Computed values

Compound  Symmetry  Method  Remark  Calculated band gap [eV]
TiS  R3m  HSE06  -  0.00
Sr<sub>2</sub>BeTiO<sub>5</sub>  Imma  HSE06  -  3.08
NaMgAlH6  P-31c  HSE06  -  4.70
BaLaAlTiO6  P4/nmm  r2SCAN  -  3.21
GdInGe<sub>30</sub>Te<sub>24</sub>Se<sub>8</sub>  Cm  r2SCAN+rVV10  -  0.00
Cu<sub>2</sub>InAlSe<sub>3</sub>S  P1  HSE06  -  1.60
CaPbMg<sub>14</sub>Te<sub>16</sub>  Pmm2  G0W0 with spin-orbit coupling  -  2.48
TlDy<sub>4</sub>In<sub>3</sub>Se<sub>8</sub>  R-3m  HSE06  4f levels left out  1.22
LiBaTeF  P4/nmm  HSE06  -  3.39
Sc2Zr3Ge5  Cmcm  r2SCAN  -  0.00
Sr<sub>3</sub>Ta<sub>4</sub>O<sub>12</sub>F<sub>2</sub>  R-3m  DD-RSH-CAM with spin-orbit coupling  -  6.28
Cd<sub>2</sub>ZnBeTe<sub>4</sub>  I-4  HSE06+D3  -  2.47
MnCrN<sub>2</sub>  P4/mmm  HSE06  -  0.00
Ac<sub>2</sub>MgZrTe<sub>6</sub>  P2<sub>1</sub>/c  HSE06  -  1.20
RhPO<sub>4</sub>  C2/m  r2SCAN  -  0.90
Mg<sub>7</sub>Be<sub>15</sub>In<sub>2</sub>Te<sub>24</sub>  P1  HSEsol  -  1.17